{"formula": "Cs₂K₂Ag₂SbBi", "sg": "Pm", "xc": "DFT (LDA)", "remark": "doubtful: it includes the strain energy of another functional's geometry", "energy relative to the composition-weighted average of K₄Ag₂SbBi and Cs₄Ag₂SbBi in their Amm2 forms [meV atom⁻¹]": 19.82}